| formula | space group | case | method | remark | result |
|---|---|---|---|---|---|
| VO(S2O7)(SO4) | P-1 | (01-1) surface, outermost layer O, subsurface 2 O, S, O, VO, O, O, O and S | r²SCAN+rVV10 | - | surface energy γ 0.1 J/m^2 |
| LaYZn2As2O2 | P4mm | point defect Cr_Zn | r²SCAN with HSE06 band edges | further charges may be stable | ε(+/0) − E_v 0.35 eV; E_c − ε(+/0) 1.23 eV; ε(0/-) − E_v 0.54 eV; E_c − ε(0/-) 1.03 eV |
| MgSi(P0.6335As0.3665)2 | I-42d | chemically disordered alloy | r²SCAN | - | heat of formation -0.5 eV per atom |
| TiSnO4 | Cm | interstitial Ti | r²SCAN with HSE06 band edges | further charges may be stable | zero-phonon line energy E_ZPL for capture of a hole by the defect with charge +3 2.73 eV; relaxation energy for hole capture in charge state +3 0.92 eV; mean phonon energy of the q → q + 1 hole-capture transition with q = +3 74 meV; lower bound on the Huang–Rhys factor S for hole capture in charge state +3 12.3; classical NMP hole-capture barrier (initial charge state +3) 0.90 eV; photoluminescence peak energy for radiative recombination of a valence-band hole with the defect in charge state +3 1.82 eV |
| ZrSiO4 | I41/amd | F on O's site next to interstitial H | HSE06 | the host may rearrange around F_O(-1) | binding energy for Fermi level at the host's own trapped electron's level (positive if bound) -0.07 eV |
| Mg2GaSbN4 | Pmn21 | Al on Mg's site, in equilibrium with the phases into which the crystal would decompose | r²SCAN with HSE06 band edges | - | formation energy E_f of the defect with charge +1 for a Fermi level at the top of the valence band -1.11 eV; formation energy E_f of the defect with charge 0 for a Fermi level at the top of the valence band 1.50 eV |
| Mg30CdZnO32 | P4/mmm | (001) surface, outermost layer Mg7CdO8, subsurface Mg8O7, from the bulk band edges | r²SCAN | - | ionization potential 4.5 eV |
| Mg2Si5N8 | Cc | - | r²SCAN | - | E_above_hull 56 meV per atom; cohesive energy 5.61 eV per atom; density 2.97 g/cm3 |